First-principles data

Formula; Space group; Functional; Mass density [g/cm^3]; ΔE vs. competing phases [meV per atom]; Cohesive energy (E_coh) [eV per atom]; Fermi-level density of states [per eV per atom]
TaRe3C2; #187; r²SCAN; 17.57; 152; 7.78; 0.43